DFT results

Q: What does r2SCAN give for TlRbBi2S4 (C2)?
A: The formation energy is -0.7 eV/atom.

Task: estimate the WC result for YHfNO2 (I2_12_12_1) (remark: doubtful: it includes the strain energy of another functional's geometry).
Answer: formation energy -3.1 eV/atom

Task: estimate the TM result for Nb4CN3 (Pm).
Answer: formation energy -0.8 eV/atom

Task: estimate the PET-MAD-S 1.6 (machine-learned potential) result for Ca4Ru3IrGa2Si2 (Fmm2).
Answer: formation energy -0.6 eV/atom

Q: What does HSE06 give for RbNaTeI6 (P312) (remark: doubtful: it includes the strain energy of another functional's geometry)?
A: The formation energy is -0.8 eV/atom.

Task: estimate the MS1 result for TaMoPt2 (Pmmm) (remark: doubtful: it includes the strain energy of another functional's geometry).
Answer: formation energy -0.6 eV/atom

Task: estimate the revTPSS result for InAlPSb (Cm) (remark: doubtful: it includes the strain energy of another functional's geometry).
Answer: formation energy -0.2 eV/atom

Task: estimate the PET-OMat-S (machine-learned potential) result for ZrCuGa5 (P4/mmm).
Answer: formation energy -0.3 eV/atom

Q: What does WC give for η-AuSn4 (Ccce)?
A: The formation energy is -0.1 eV/atom.
Measurements on AuSn4 (η, Aea2) find a formation enthalpy of -38.7 kJ/mol (273 K).

Task: estimate the PET-OMAD-S (machine-learned potential) result for Ta8Zr3Nb (C2/m).
Answer: formation energy 0.1 eV/atom

Task: estimate the r2SCAN result for Ti2CuPtGa2 (P-6m2).
Answer: formation energy -0.6 eV/atom

Q: What does r2SCAN give for Ta3W6Nb2Mo (Immm)?
A: The formation energy is -0.1 eV/atom.